{"formula": "bare monoclinic HfO2(-111)", "case": "Cl atom (in Cl3Zr; bonded to Zr, and to Hf of the surface; one of 2 alike) of the adsorbed product of the step ZrCl4 → ZrCl3* + Cl*, coverage 0.76 per nm²", "xc": "r²SCAN ΔSCF on r²SCAN+rVV10 geometries", "remark": "its lab check passed, but had no case like this; the product may have lower forms", "core-level Cl 2p3/2 binding energy (from the vacuum level of the adsorbate-free surface, calibrated to one measured line) [eV]": 204.46}